Simulation summary

1. gaseous MoCl4(OSiMe3), name: tetrachloro(trimethylsiloxo)molybdenum: ωB97M-V//ωB97X-D3(BJ) (remark: not checked against measurements) adiabatic ionisation potential (AIP) 8.74 eV
2. gaseous YCpH, name: (cyclopentadienyl)hydridoyttrium: ωB97M-V//ωB97X-D3(BJ) (remark: not checked against measurements) adiabatic ionisation potential (AIP) 5.33 eV
3. gaseous WCl4(NMe3), name: tetrachloro(trimethylamine)tungsten: ωB97M-V//ωB97X-D3(BJ) (remark: not checked against measurements) adiabatic ionisation potential (AIP) 7.57 eV
4. gaseous Zr(OMe)4(NHMe2), name: (dimethylamine)tetramethoxozirconium: PBE0-D3(BJ)//ωB97X-D3(BJ) (remark: not checked against measurements; DFT may falsely share the charge between the ion's pieces) adiabatic ionisation potential (AIP) for forming the cation as weakly bound fragments 7.50 eV
5. gaseous Cr(CO)2(NO), name: dicarbonyl(nitrosyl)chromium: ωB97M-V//ωB97X-D3(BJ) (remark: not checked against measurements; spin-contaminated; a ground state's spin is unsure) adiabatic ionisation potential (AIP) 6.82 eV
6. gaseous BH2(NiPr2), name: (diisopropylamino)borane: PBE0-D3(BJ)//ωB97X-D3(BJ) (remark: not checked against measurements) adiabatic ionisation potential (AIP) 8.44 eV